Calculated properties

Within HSE06, lutetium chromium oxide (Lu2CrO6) (I-42m) (same cell size and shape as Lu2MoO6) is found to have a mean distance to the nearest neighbour of 1.912 Å and a mean distance from the Cr site to its 4 nearest neighbours of 1.631 Å.
NiCu (Amm2) (on the lattice of RhCu) was studied in r²SCAN, where its mean distance to the nearest neighbour equals 2.556 Å and its mean distance from the Ni site to its 12 nearest neighbours equals 2.621 Å.
SbTe2 (C2/m) (same cell size and shape as AsTe2) was studied in r²SCAN, where its mean distance to the nearest neighbour equals 2.883 Å and its mean distance from the Sb site to its 5 nearest neighbours equals 2.980 Å.
Ga4AlBN6 (R3) (+2% [0001] uniaxial strain, lateral dimensions fixed) was studied in r²SCAN, where its mean distance to the nearest neighbour equals 1.792 Å, its shortest distance from B to its first shell of neighbours equals 1.647 Å and its longest distance from B to its first shell of neighbours equals 1.709 Å.
Within r²SCAN, ordered Sr0.5Ca0.5ZnCl4 (I-4) (+1.8% shear, axes [001] and [110]) is found to have a mean distance to the nearest neighbour of 2.388 Å, a shortest distance from Ca to its first shell of neighbours of 2.849 Å and a longest distance from Ca to its first shell of neighbours of 3.023 Å.
Within r²SCAN, rutile-type IrO2 (-3.6% equibiaxial strain in (110), other strain components zero) is found to have a mean distance to the nearest neighbour of 1.908 Å, a shortest distance from Ir to its first shell of neighbours of 1.881 Å and a longest distance from Ir to its first shell of neighbours of 1.960 Å.
Y6Ge3Se2S (C2/m) (+1.5% biaxial strain in the (001) plane, other dimensions held) was studied in r²SCAN, where its mean distance to the nearest neighbour equals 2.906 Å, its shortest distance from S to its first shell of neighbours equals 2.959 Å and its longest distance from S to its first shell of neighbours equals 2.963 Å.
GaAl2N3 (P-3m1) (+2.4% shear strain between [0001] and [1-100]) was studied in r²SCAN, where its mean distance to the nearest neighbour equals 2.019 Å, its shortest distance from Al to its first shell of neighbours equals 2.010 Å and its longest distance from Al to its first shell of neighbours equals 2.048 Å.
Within r²SCAN, intermetallic Ag3In (P63/mmc) (same cell size and shape as Pd3In) is found to have a mean distance to the nearest neighbour of 2.809 Å and a mean distance from the Ag site to its 12 nearest neighbours of 2.828 Å.
MgTi2O5 (Cmcm) (on the lattice of MgCr2O5) was studied in r²SCAN, where its mean distance to the nearest neighbour equals 1.885 Å and its mean distance from the Ti site to its first shell of neighbours equals 1.787 Å.
Al3NAs2 (I-4m2) (+1.5% [110] uniaxial strain, lateral dimensions fixed) was studied in r²SCAN, where its mean distance to the nearest neighbour equals 2.226 Å, its shortest distance from Al to its first shell of neighbours equals 2.052 Å and its longest distance from Al to its first shell of neighbours equals 2.399 Å.
YTaO4 (I-4m2) (on the lattice of ScTaO4) was studied in HSE06, where its mean distance to the nearest neighbour equals 1.956 Å and its mean distance from the Y site to its 6 nearest neighbours equals 2.160 Å.
Within r²SCAN, sodium cobalt fluoride (NaCoF6) (R-3) (same cell size and shape as NaIrF6) is found to have a mean distance to the nearest neighbour of 1.824 Å and a mean distance from the Co site to its 6 nearest neighbours of 1.750 Å.
Within r²SCAN, barium iridium zinc oxide (Ba2IrZnO6) (Fm-3m) (+2% equibiaxial strain in (001), other strain components zero) (remark: not the ground state) is found to have a mean distance to the nearest neighbour of 2.155 Å, a shortest distance from O to its first shell of neighbours of 1.952 Å and a longest distance from O to its first shell of neighbours of 2.175 Å.
zinc nitride (ZnN6) (P21/c) (+1.5% equibiaxial strain in (100), other strain components zero) was studied in r²SCAN+D3(BJ), where its mean distance to the nearest neighbour equals 1.279 Å, its shortest distance from Zn to its first shell of neighbours equals 1.981 Å and its longest distance from Zn to its first shell of neighbours equals 2.036 Å.
CrC4 (Pnnm) (on the lattice of CrB4) was studied in PBEsol, where its mean distance to the nearest neighbour equals 1.489 Å and its mean distance from the C site to its first shell of neighbours equals 1.893 Å.
intermetallic HfIrBi (F-43m) (same cell size and shape as HfCoBi) was studied in r²SCAN, where its mean distance to the nearest neighbour equals 2.660 Å and its mean distance from the Ir site to its 8 nearest neighbours equals 2.660 Å.
A15 Mo3Si (same cell size and shape as Mo3Al) was studied in PBEsol, where its mean distance to the nearest neighbour equals 2.534 Å and its mean distance from the Si site to its 12 nearest neighbours equals 2.752 Å.
Within r²SCAN, δ-AuSn (P63/mmc) (+3% [1-100] uniaxial strain, lateral dimensions fixed) is found to have a mean distance to the nearest neighbour of 2.849 Å, a shortest distance from Au to its first shell of neighbours of 2.791 Å and a longest distance from Au to its first shell of neighbours of 2.917 Å.
Within r²SCAN, intermetallic BaPtInSn2 (Imm2) (+1.6% equibiaxial strain in (001), other strain components zero) is found to have a mean distance to the nearest neighbour of 2.875 Å, a shortest distance from In to its first shell of neighbours of 2.745 Å and a longest distance from In to its first shell of neighbours of 2.745 Å.
Within r²SCAN+D3(BJ), ZnAl2SnO6 (P-3m1) (on the lattice of CdAl2SnO6) is found to have a mean distance to the nearest neighbour of 1.893 Å and a mean distance from the Zn site to its 6 nearest neighbours of 2.124 Å.
calcium oxide (CaO2) (Immm) (-2.25% equibiaxial strain in (100), other strain components zero) was studied in r²SCAN, where its mean distance to the nearest neighbour equals 1.785 Å, its shortest distance from O to its first shell of neighbours equals 1.498 Å and its longest distance from O to its first shell of neighbours equals 1.498 Å.
Within r²SCAN+D3(BJ), TiMoS4 (R3m) (-2.4% uniaxial strain along [1-100], other dimensions held) is found to have a mean distance to the nearest neighbour of 2.393 Å, a shortest distance from Mo to its first shell of neighbours of 2.394 Å and a longest distance from Mo to its first shell of neighbours of 2.413 Å.
Within HSE06, rubidium gold iodide (Rb2AuI) (Fm-3m) (same cell size and shape as Cs2AuI) is found to have a mean distance to the nearest neighbour of 3.919 Å and a mean distance from the Rb site to its 8 nearest neighbours of 3.919 Å.
Ni6AgSb (P-6m2) (on the lattice of Ni6InSb) was studied in r²SCAN, where its mean distance to the nearest neighbour equals 2.523 Å and its mean distance from the Ag site to its 12 nearest neighbours equals 2.630 Å.
intermetallic Mg2AuCu (P4/mmm) (same cell size and shape as Mg2AuAg) was studied in r²SCAN, where its mean distance to the nearest neighbour equals 2.844 Å and its mean distance from the Cu site to its 8 nearest neighbours equals 2.844 Å.
Within r²SCAN, B19 NbPt (+3.6% shear, axes [010] and [001]) is found to have a mean distance to the nearest neighbour of 2.774 Å, a shortest distance from Pt to its first shell of neighbours of 2.774 Å and a longest distance from Pt to its first shell of neighbours of 2.967 Å.
strontium yttrium silver telluride (SrYAgTe3) (Cmcm) (same cell size and shape as BaYAgTe3) was studied in r²SCAN, where its mean distance to the nearest neighbour equals 2.969 Å and its mean distance from the Sr site to its 10 nearest neighbours equals 3.690 Å.
Within HSE06, Li2ZnPbO4 (I-42m) (on the lattice of Li2CdPbO4) is found to have a mean distance to the nearest neighbour of 2.051 Å and a mean distance from the Zn site to its 4 nearest neighbours of 2.042 Å.
intermetallic Nb3Ru4Cu (I4/mmm) (-3.6% equibiaxial strain in (001), other strain components zero) was studied in r²SCAN, where its mean distance to the nearest neighbour equals 2.587 Å, its shortest distance from Cu to its first shell of neighbours equals 2.634 Å and its longest distance from Cu to its first shell of neighbours equals 3.014 Å.
Within r²SCAN, intermetallic Au5Ag (P4/mmm) (same cell size and shape as Au5Cu) is found to have a mean distance to the nearest neighbour of 2.843 Å and a mean distance from the Ag site to its 12 nearest neighbours of 2.848 Å.
Within HSE06, SrSnS3 (R-3c) (on the lattice of BaSnS3) is found to have a mean distance to the nearest neighbour of 2.665 Å and a mean distance from the Sr site to its 3 nearest neighbours of 2.961 Å.